Calculated properties

Within PBE, Si5GeP8 (space group Pm) is found to have a ⟨dNN⟩ (P site, 3-fold coordination) of 2.280 Å.
Within PBE, Tl₆PSbO₆ (space group Cm) is found to have a ⟨dNN⟩ (P site, 3-fold coordination) of 1.609 Å.